First-principles data

HSE06 (relaxed in HSE06) gives the N_O defect in a-In-Ga-Zn-O with a cation ratio of In:Ga:Zn = 3:2:1 (O site coordinated by one Ga (1.88 Å), one Zn (1.98 Å) and two In (2.36, 2.58 Å) in the pristine host) (remark: a learned potential made the glass; not checked against measurements, and a related check on crystals missed; one site in one model) a reaction energy of filling the O vacancy (negative if favourable) (from ½N2, charge 0 when empty and -1 when filled, Fermi level at the conduction band minimum) of -0.78 eV and a reaction energy of filling the O vacancy (negative if favourable) (from ½N2, charge +2 when empty and -1 when filled, Fermi level at the conduction band minimum) of -0.86 eV.

r2SCAN+rVV10 gives a free-standing ZrO2 slab (parent phase: polar orthorhombic Pca21, orientation: (011), cation layers: 8) (spontaneous polarization along c, positive termination takes up 2 OH⁻ and negative termination 2 H⁺, both per 38 Å²) (remark: not checked against measurements) a mean bond length of O bound to 3 cations (at the polarization's positive face) of 2.12 Å, a mean Bader charge of O bound to 3 cations (at the polarization's positive face) of -1.30 e, a mean bond length of OH bound to 2 cations (at the polarization's positive face) of 2.28 Å and a mean Bader charge of OH bound to 2 cations (at the polarization's positive face) of -0.73 e.

ωB97M-V//ωB97X-D3(BJ) predicts that the gas-phase dissociation SiH2(C2H4) → SiH(C2H4) + H (remark: not checked against measurements) has a bond dissociation energy at 0 K of 3.93 eV.

r²SCAN predicts that Si-site Ni (Ni_Si) in RuSi (space group Pm-3m) (remark: it's magnetic in only some functionals) has a relaxation volume (216-site supercell) of -1.7 Å³, a distance from the defect atom to the nearest Ru atom of 2.57 Å, a Bader charge of the Ni defect atom of 0.19 e and a local magnetic moment of the Ni defect atom along the cell's of 0.80 μB.